Compound & Symmetry & Case & Functional & Remark & Result \\
\hline
intact Al–O bond near the interface of non-crystalline Al$_2$O$_3$ on a monolayer of WSe$_2$ & - & 1.8 Å into the amorphous Al2O3 from interface 1, total charge 0, reaction: among the atoms of Al-O + HF, a step that breaks Al-O and O-H and forms Al-F and O-H & RPBE & one path at one site in one model; may include a change elsewhere in the stack; not checked against measurements & E$_{FS}$ − E$_{IS}$ 0.58 eV \\
dimerized Ge(100)-(2×1) slab with one Ge–OH and one Ge–H bond per dimer (all Ge–OH on the same side of the row) & - & band of the Hf-N stretch of N bonded to two C and Hf (mixed with the N-C stretch of CH2 bonded to C and N; the 2nd highest in wavenumber of 3 such; one mode per cell) at the reacting site after the step O-H* + Hf(NEtMe)4 → O-Hf(NEtMe)3* + HNEtMe, slab model with a cell area of 1.3 nm² & r²SCAN+rVV10 & the product may have lower forms & bond length averaged over the stretching bonds 2.048 Å; longitudinal Cartesian force constant between the bonded atoms 16.9 eV/Å²; band composition (share of the assigned motion) 30 % \\
β-gallium oxide & #12 & sulfur–beryllium complex (SO–BeGa), net charge +1, Ga and O sites with Ga–O bond lengths of 1.84–1.87 Å (×4) and 1.84–1.94 Å (×3) respectively & r2SCAN & - & Q_O (Bader, single atom at r = 2.0 Å from the defect centre) -1.42 e; O Bader charge averaged over 2 atoms located 2.1 Å from the center of the defect -1.41 e; Q_O (Bader, single atom at r = 2.2 Å from the defect centre) -1.17 e; Q_Ga (Bader, single atom at r = 2.9 Å from the defect centre) 1.91 e; Bader charge on a single Ga atom at 3.0 Å from the defect centre, the lower of 2 distinct values there 1.90 e; Bader charge on a single Ga atom at 3.0 Å from the defect centre, the higher of 2 distinct values there 1.99 e \\
amorphous indium gallium zinc oxide with an atomic ratio of In:Ga:Zn = 1:3:2 & - & Zn atom (neighbours O at 2.02, 2.03, 2.03 and 2.17 Å; H at 1.83 Å; nearest metal Zn at 2.96 Å; 1.83 Å from the defect) at interstitial H (charge -1; as H on metal; nearest metals Zn at 1.8 Å, In at 2.0 Å, Zn at 2.6 Å, Ga at 2.8 Å and Ga at 2.9 Å) & r²SCAN ΔSCF & not checked against measurements; a learned potential made the glass; usually not the lowest form at this charge; without the cell's charged background, about 0.2 eV higher per unit of positive charge & Zn 2p core-level binding energy shift relative to the Zn average in the defect-free film -0.06 eV \\
reaction Cu(dmap)* + H* → Cu* + Hdmap* on Al/Cu-terminated η2-CuAl(001) (axes b < c < a) & - & Hdmap: 1-dimethylamino-2-propanol, dmap: 1-dimethylamino-2-propoxide & harmonic transition-state theory on optB88-vdW//rev-vdW-DF2 & the same calculation in rev-vdW-DF2 missed its lab check on barriers; the saddle is only one stage's, and another may be higher; DFT didn't follow the whole path & common logarithm of the rate constant of the forward reaction in s⁻¹ per site, at 200 °C and unit coverages -10.9; common logarithm of the rate constant of the forward reaction in s⁻¹ per site, at 300 °C and unit coverages -6.7; common logarithm of the rate constant of the forward reaction in s⁻¹ per site, at 400 °C and unit coverages -3.8; base-10 logarithm of the per-site reverse rate constant in s⁻¹ at 300 °C and unit coverages 5.1 \\
tantalum diboride & #191 & tin interstitial migration & r2SCAN & not checked against measurements; the ideal crystal is unstable in this method & migration energy in the (001) plane 2.13 eV; dissolution energy of Sn at the rate-limiting saddle point (reference: bulk tin) 15.66 eV; energy of the true interstitial relative to the lowest-energy configuration, in which it occupies a host site 1.28 eV; diffusion barrier between interstitial sites, excluding paths that rest on a host atom's site 3.89 eV \\
the product complex of the gas-phase protolysis Rh(EtCp)(CO)2 + HCl → RhCl(CO)2 + EtCpH & - & singlet; EtCpH: 1-ethylcyclopentadiene & ωB97X-D3(BJ) & - & separation of the hydrogen and carbon atoms between which the reaction forms a bond 1.10 Å; Mayer bond index of the H-C bond that the reaction creates 0.92 \\
amorphous indium gallium zinc oxide with an atomic ratio of In:Ga:Zn = 3:1:1 & - & In atom (bonded to 5 O at 2.01 to 2.27 Å), defect-free, melt-quenched sample 7 & r²SCAN with semicore states & such values missed their lab check, which had only other elements; a learned potential made the glass & QCC C_Q for In-115 -248 MHz \\
B1 magnesium oxide & - & vacancy–titanium complex (VMg–TiMg), charge +2, spin 1, about C2v symmetry, nucleus: Ti with 6 O at 1.88 to 2.10 Å, part of the defect, 4.58 Å from the atom with the most spin & HSE06 & transition-metal guests' couplings missed their lab check; HSE06, which gave the structure, may spread the hole too far & isotropic hyperfine parameter a for ⁴⁷Ti -0.05 MHz; axial component of the ⁴⁷Ti hyperfine tensor, (A∥ − a$_{iso}$)/2 -0.03 MHz \\
rhombohedral BaTiO3 & R3m & interstitial Zn & r²SCAN with HSE06 band edges + a polaron self-interaction correction & a lower state may be missing; the host's gap is unsure & (2+/1+) thermodynamic transition level above the valence band edge 3.54 eV; (2+/1+) thermodynamic transition level below the conduction band edge 0.42 eV \\
cassiterite (tin dioxide) & - & manganese incorporated on the tin sublattice (MnSn), charge 0, spin 3/2, about D2h symmetry, nucleus: Sn with 6 O at 2.05 to 2.08 Å, 3.15 Å from the atom with the most spin, mean of 2 alike & PBEsol on HSE06 geometries & the isotropic part lacks core polarization & isotropic component of the tin-119 hyperfine tensor -135 MHz; anisotropic part (A∥ − a)/2 of the ¹¹⁹Sn hyperfine interaction -3.58 MHz \\
Si dangling bond with C, C, N back bonds plus an extra O, near the interface of nitrided SiO$_2$ and 4H-SiC(11$\bar{2}$0) & - & distance 0.7 Å from interface 2 into 4H-SiC & r2SCAN & one site in one model; one charge is only metastable; a lower structure may be missing; the passivant also bonds to other atoms; the same calculation in HSE06 missed its lab check & ε(+1/0) − E$_{VBM}$, 4H-SiC -1.24 eV \\
orthorhombic (Pca2_1) HfO$_2$(111) ferroelectric capacitor with Ru(0001) electrodes at zero bias & - & 6 cation planes thick, hcp Ru strained to fit the film, abrupt single-domain model, polarization counted from cubic fluorite, with 1/2 O removed and 1/2 F added for each outermost cation at its top interface, polarized toward the top interface, at the interface that the polarization points toward & r²SCAN+rVV10 & not checked against measurements & areal number density of film O to electrode Ru contacts 4.5 per nm²; smallest interatomic separation between film-side O and electrode-side Ru 2.03 Å; average O–Ru contact length (O in the film, Ru in the electrode) 2.08 Å; areal number density of film Hf to electrode Ru contacts 31.2 per nm²; smallest interatomic separation between film-side Hf and electrode-side Ru 2.83 Å; average Hf–Ru contact length (Hf in the film, Ru in the electrode) 3.25 Å \\
gas-phase dissociation V(SiMe3)Cl3 → V(SiMe3)Cl2 + Cl & - & - & PBE0-D3(BJ)//ωB97X-D3(BJ) & not checked against measurements & bond dissociation energy (BDE) at 0 K 3.61 eV \\
bare θ-TaN(0001), Ta termination & - & ordered monolayer of the thiol C18H38S (R-SH → RS* + ½ H2, R = octadecyl), 5.38 molecules/nm², 2 per cell & optB88-vdW on rev-vdW-DF2 geometries & not checked against measurements; noisy by about 0.05 eV & substrate work function before coating 5.26 eV \\
HZO & #7 & hydrogen–tungsten complex (H$_\text{i}$–W$_\text{Hf}$), polar orthorhombic phase, Hf and Zr in alternate (001) planes, charge -1, spin 1, about C1 symmetry, nucleus: O with 1 W at 2.14 Å, 2 Zr at 2.14 to 2.23 Å and 1 Hf at 2.28 Å, 2.14 Å from the atom with the most spin & HSE06 & - & ¹⁷O A-tensor eigenvalue of smallest magnitude 0.17 MHz; intermediate-magnitude principal value of the ¹⁷O hyperfine tensor -6.88 MHz; ¹⁷O A-tensor eigenvalue of largest magnitude -10.8 MHz; core correction A$_{1c}$ to the ¹⁷O Fermi-contact hyperfine coupling 2.90 MHz \\
amorphous SiO$_2$ with a surface OH density of 4.1 nm⁻² & - & band of the Si-O stretch of O bonded to C and Si (mixed with the C-C stretch of CH3 bonded to C; one mode per cell) at the reacting site after the step O-H* + SiMe3(OEt) → O-SiMe2(OEt)* + CH4, slab model with a cell area of 1.5 nm² & r²SCAN+rVV10 & not checked against measurements; one small patch, and a learned potential made the glass; the product may have lower forms & IR band intensity per simulation cell (electric field along the surface normal) 3.3 km/mol \\
amorphous In-Zn-O with In:Zn = 5:1 & - & In atom (bonded to 5 O; 3.55 Å from the defect) at an O vacancy (charge +2; the missing O was bonded to 1 In and 2 Zn; nearest metals Zn at 2.0 Å, Zn at 2.1 Å, In at 2.3 Å, Zn at 3.2 Å and In at 3.6 Å) & LAK on r²SCAN geometries & such values missed their lab check, which had only other elements; a learned potential made the glass & QCC C_Q for In-115 -221 MHz \\
α-In$_2$Se$_3$-type monolayer of AlInS$_2$Se with S-Al-Se-In-S stacking from the bottom & - & top-tetrahedral reversed form strained to the lattice of the bottom-tetrahedral polar form & HSE06 on r²SCAN+rVV10 geometries & not checked against measurements & relative energy with respect to the polar structure 64.00 meV per 5-atom cell; voltage of the top-side vacuum with respect to the bottom-side vacuum 1.623 V \\
S-for-anion substituted Pca21 Hf$_{0.5}$Zr$_{0.5}$O$_2$, 1.56% of the anion sites & - & σ = 0, one Hf$_{16}$Zr$_{16}$O$_{63}$S SQS supercell, coherent polarization reversal with polar/spacer layer exchange & r2SCAN & not checked against measurements & relative energy of the reversed state (initial state = 0, dopants not redistributed) 20.9 meV per formula unit; P$_s$ = ΔP/2 along the c axis 50.8 μC/cm² \\
zirconium nitride & #225 & iron incorporated on the zirconium sublattice (FeZr) & r2SCAN & - & Bader charge on Fe 1.07 e; magnetic moment on the Fe atom 3.22 Bohr magnetons; relaxation volume ΔV$_{rel}$ -3.3 Å³; shortest iron-nitrogen distance 2.31 Å \\
aqueous reaction Si(NHSiH$_3$)F$_2$-NHSiH$_3$ + H$_2$PO$_4$⁻ (Si–N scission, SiN_x cluster model) & - & plus 3 explicit H2O, etchant conc. 1 M, proceeding associatively & r²SCAN-D4/SMD//B3LYP-D4 & this method missed its lab check; the change with temperature is unreliable; ωB97M-V's Si-N barriers are far below those from measured etch rates & log10 k (Eyring, per bond, k in s⁻¹, 80 °C, 1 M etchant) 6.0; log10 k (Eyring, per bond, k in s⁻¹, 160 °C, 1 M etchant) 5.4 \\
C–H bond cleavage in adsorbed cyclopentadiene to give adsorbed Cp and H on Si/Ti-terminated Ti$_5$Si$_3$(0001) & - & - & RPBE//rev-vdW-DF2 & the program warned about an electronic state & activation barrier relative to the adsorbed reactant 0.50 eV; saddle-point energy with respect to the gaseous reactant -0.27 eV \\
Ga vacancy near the interface of amorphous SiO2 on amorphous InGaZnO4 (model 2) & - & at a depth of 2.4 Å in amorphous InGaZnO$_4$ from interface 1 & HSE06 & one site in one model; a metastable level; the defect moves or rebonds away from this site; includes a wider rearrangement of the stack; the carrier is trapped on other atoms nearby; this method missed its lab check & trap energy E$_T$ − E$_V$ for the -2/-3 transition, with respect to the a-InGaZnO$_4$ valence band 1.61 eV \\
amorphous Ga-Zn oxide (Ga:Zn = 2:1) & - & O atom (bonded to 3 Ga at 1.87 to 2.15 Å), defect-free, quenched sample 5 & r²SCAN with semicore states & such values missed their lab check; a learned potential made the glass & oxygen-17 quadrupolar coupling C_Q 4.34 MHz \\
alpha-alumina & - & chlorine–carbon complex (ClO–CAl), charge +1, spin 1/2, about C1 symmetry, nucleus: Al with 6 O at 1.85 to 2.17 Å, 2.8 Å from the atom with the most spin & DD-PBE0 on HSE06 geometries & - & ²⁷Al nuclear quadrupole coupling constant (NQCC) 6.85 MHz; Voronoi spin population of the atom 0.003 electrons \\
OH-covered monoclinic HfO$_2$($\bar{1}$11) (2.3 terminal OH nm⁻², 2.3 bridging OH nm⁻²) & - & band of the skeletal bend at W bonded to five F and two O (mixed with the skeletal bend at Hf bonded to F and six O; one mode per cell) at the reacting site after the step O-H* + WF6 → O-WF5* + HF, slab model with a cell area of 1.3 nm² & rev-vdW-DF2 & such values missed their lab check in r2SCAN+rVV10; other bonds also changed, which the equation doesn't show; the product may have lower forms; less sure, as it couples to atoms that were held & harmonic frequency 307 cm-1 \\
reaction COH* → OH* + C* on Al/Cu-terminated θ-CuAl$_2$(101) & - & - & optB88-vdW//rev-vdW-DF2 & not checked against measurements; the surface itself rearranges & energy of reaction with all species adsorbed separately -1.57 eV \\
amorphous InGaZnO4 (cooled at 3 K/ps) & - & O atom (bonded to 1 In, 1 Ga and 2 Zn; 3.85 Å from the defect) at interstitial H (charge +1; as a hydroxyl; nearest metals Ga at 2.4 Å, Zn at 2.5 Å, In at 2.9 Å, Zn at 3.0 Å and Ga at 3.3 Å) & LAK on r²SCAN geometries & such values missed their lab check; a learned potential made the glass & oxygen-17 quadrupolar coupling C_Q -3.40 MHz \\
Co(CH$_2$CHCH$_2$)(CO)$_3$(ad) → Co(CH$_2$CHCH)(CO)$_3$(ad) + H(ad) on Co/Si-terminated CoSi(100) precovered with N(CH$_3$)$_2$ at 2.6 × 10¹⁴ cm⁻² & - & periodic surface cell of 1.56 square nanometres & RPBE//rev-vdW-DF2 & - & saddle-point energy with respect to the gaseous reactant 1.00 eV; transition-state destabilization relative to the clean surface, both energies referenced to the gas (positive = less stable) 0.89 eV \\
reaction of TaCl$_5$ with HBr to form TaBrCl$_4$ and HCl in the gas phase & - & - & ωB97M-V//ωB97X-D3(BJ) & - & Eckart-barrier tunneling enhancement factor at the highest saddle point at 100 °C 1.2; Eckart-barrier tunneling enhancement factor at the highest saddle point at 200 °C 1.1; Eckart-barrier tunneling enhancement factor at the highest saddle point at 300 °C 1.1; Eckart-barrier tunneling enhancement factor at the highest saddle point at 400 °C 1.1 \\
cubic gallium arsenide & - & interstitial arsenic (As$_\text{i}$), M$_{tot}$ = 0 μ_B at q = +1, M$_{tot}$ = 1 μ_B at q = 0, metastable state at q = 0 & HSE06 & one vibration describes it poorly; from an extrapolated curve; such barriers missed their lab check, and real ones can be far lower & Marcus barrier for electron capture in charge state +1 0.05 eV \\